Calculated properties

Compound & Symmetry & System & measured & Theory & Result \\
\hline
Ag$_{3}$SiTe$_{4}$ & I$\bar{4}$2m & - & - & PBEsol & softest optical mode frequency at q = 0 (negative if unstable) 31.78 1/cm \\
Ga-III & I4/mmm & (110) surface, 9.9 Å film & Ga (Cmce): mean surface energy = 0.77 J/m² (293 K) & LDA & specific surface energy 0.75 J/m2 \\